the Cd4S4SeSn (11-20) surface (R3m, rhombohedral) (film 5.8 angstroms in thickness) was studied in DFT-HSE06 (remark: doubtful: the cell's symmetry or starting geometry may have kept it from a lower structure), where its theoretical VBM–CBM gap equals 0.25 eV. Within DFT-HSE06, the CoGaGeRu (110) surface (F-43m, cubic) (film 6.2 angstroms in thickness) is found to have a theoretical VBM–CBM gap of 0.00 eV. Within HSEsol, GeSi5 (Pmn21) is found to have a theoretical VBM–CBM gap of 1.01 eV. Within HLE16, ORbTl (C2/m, monoclinic) is found to have a theoretical VBM–CBM gap of 2.39 eV. Within DFT-HSE06, the CaNRh (110) surface (P4/mmm, tetragonal) (film 12.6 angstroms in thickness) is found to have a theoretical VBM–CBM gap of 0.00 eV. the AuGaMg2Sr (100) surface (I4mm, tetragonal) (film 4.4 angstroms in thickness) was studied in HSEsol, where its theoretical VBM–CBM gap equals 0.00 eV. Within DFT (LDA), SSe7Sn4 (Cm, monoclinic) is found to have a theoretical VBM–CBM gap of 0.56 eV. Within r2SCAN+D3(BJ)-ATM, the AsScTeY (11-20) surface (R3m, rhombohedral) (film 6.0 angstroms in thickness) is found to have a theoretical VBM–CBM gap of 0.00 eV.